HSE06 ΔSCF on r²SCAN geometries predicts that the point defect Sc(Al) in wurtzite AlN [P6₃mc] (charge 0, atom: N with 4 Al at 1.91 to 1.93 Å, 3.0 Å from the defect) (remark: such values missed their lab check) has a N 1s core-level binding energy shift from the defect-free crystal of 0.20 eV.
r²SCAN ΔSCF on r²SCAN+rVV10 geometries gives an N atom (in a molecule with no bond to the surface; bonded to 3 C; accepting an H bond from O) of intact adsorbed NEt3 on amorphous SiO₂ with 4.1 OH groups/nm² (areal coverage of 0.69 per square nanometer) (remark: not checked against measurements; one small patch, and a learned potential made the glass; the surface is metastable, as it has a lower form; at best metastable, as a reacted form is lower) a core-level N 1s binding-energy shift (relative to N bonded to 3 C in gaseous NEt3) of 0.65 eV, an initial-state part of the N 1s shift (relative to N bonded to 3 C in gaseous NEt3) of 1.37 eV and a final-state (screening) part of the N 1s shift (relative to N bonded to 3 C in gaseous NEt3) of -0.72 eV.
PBEsol ΔSCF on r²SCAN+rVV10 geometries gives an N atom (in C8H24N4Ta; bonded to 2 C and Ta, and to Ru of the surface; N-C 1.46 to 1.47 Å, N-Ta 2.08 Å, N-surface Ru 2.25 Å) of reacted Ta(NMe2)5 (split into C8H24N4Ta (on Ru) and C2H6N (on Ru)) on adsorbate-free Ru(0001) (areal coverage of 0.99 per square nanometer) (remark: not checked against measurements; other products may be lower) a N 1s binding energy plus the adsorbate-free surface's work function, minus the mean 1s binding energy of the inequivalent N atoms bonded to 2 C and Ta in gas-phase Ta(NMe2)5 of 1.24 eV.
r²SCAN ΔSCF on r²SCAN+rVV10 geometries predicts that an N atom (in C12H30HfN3; bonded to 2 C and Hf, and to Hf of the surface; one of 2 alike) of the adsorbed product of the step O-H* + Hf(NEt2)4 → O-Hf(NEt2)3* + HNEt2 on surface-hydroxylated m-HfO₂(1̄11) (2.3 OH_t and 2.3 OH_br per nm²) (areal coverage of 0.76 per square nanometer) (remark: not checked against measurements; the product may have lower forms) has a core-level N 1s binding-energy shift (relative to N bonded to 2 C and Hf in gaseous Hf(NEt2)4) of 0.41 eV, an initial-state part of the N 1s shift (relative to N bonded to 2 C and Hf in gaseous Hf(NEt2)4) of 1.40 eV and a final-state (screening) part of the N 1s shift (relative to N bonded to 2 C and Hf in gaseous Hf(NEt2)4) of -0.99 eV.
HSE06 ΔSCF on r²SCAN geometries gives a Mg(Si)-O(N) pair in β-Si₃N₄ (charge -1, on the N site with 3 Si at 1.73 Å, atom: N with 2 Si at 1.65 Å and 1 Mg at 1.93 Å, 1.9 Å from the defect) (remark: such values missed their lab check) a N 1s binding energy shift with respect to the corresponding site in the pristine bulk of -2.17 eV and a N 1s core-level binding energy shift relative to the average over N sites in the perfect crystal of -2.07 eV.
r²SCAN ΔSCF on r²SCAN+rVV10 geometries gives an N atom (in C11H24N3Zr; bonded to H, 2 C and Zr) of reacted ZrCp(NMe2)3 (turned into C11H24N3Zr (with H from the slab, on O)) on Si(100)-2×1 surface saturated with H–Si–Si–OH dimers, all oriented the same way within a row (areal coverage of 0.85 per square nanometer) (remark: not checked against measurements; other products may be lower) a N 1s binding energy shift with respect to N bound to 2 C and one Zr in gas-phase CpZr(NMe2)3 of 2.11 eV, an initial-state part of the N 1s shift (relative to N bonded to 2 C and Zr in gaseous ZrCp(NMe2)3) of 2.57 eV and a final-state (screening) part of the N 1s shift (relative to N bonded to 2 C and Zr in gaseous ZrCp(NMe2)3) of -0.46 eV.
HSE06 ΔSCF on r²SCAN+rVV10 geometries gives an N atom (bonded to 2 C, and to Al of the surface) of intact adsorbed pyridine on Al₂O₃ (amorphous, 7.2 surface F per nm²) (areal coverage of 0.90 per square nanometer) (remark: not checked against measurements; one small patch, and a learned potential made the glass; the surface is metastable, as it has a lower form) a core-level N 1s binding-energy shift (relative to N bonded to 2 C in gaseous pyridine) of 2.20 eV.
PBEsol ΔSCF on r²SCAN+rVV10 geometries gives an N atom (bonded to H and 2 C) of intact adsorbed pyrrole on (111)-oriented CoSi₂ with a bare surface ending in the atomic planes Si, Co, Si (areal coverage of 0.91 per square nanometer) (remark: not checked against measurements) a core-level N 1s binding-energy shift (relative to N bonded to H and 2 C in gaseous pyrrole, after adding the adsorbate-free surface's work function) of -1.11 eV.